DFT results

hydroxylated α-cristobalite SiO2(101) (single silanols, 4.9 OH/nm²), band of the O-H stretch of hydrogen-bonded OH bonded to Si (the lower in wavenumber of 2 such; one mode per cell) at the reacting site before the step Ta-O-H* + HfCl4 → Ta-O-HfCl3* + HCl (earlier: TaCl5 binds at O-H and loses Cl as HCl, then H2O replaces the grafted group's Cl with OH, releasing HCl (four times)), simulation cell of 1.6 nm²
functional: DFT-PBEsol
remark: not checked against measurements
infrared band strength per cell for out-of-plane polarisation: 340 km/mol